Calculated properties

We ran r²SCAN on KNaMg2Si4O10F2 (C2/m) (for T = 300 K) and found that its κL is 7.8 W/(m·K), its kL (no isotope scattering) is 7.9 W/(m·K), its κL at 100 nm grain size is 6.8 W/(m·K), its lattice heat diffusivity is 3.4 mm²/s, its volumetric heat capacity at constant volume is 2.31 MJ/(m³ K) and its heat-capacity-weighted anharmonic linewidth-to-frequency ratio in percent is 1.7.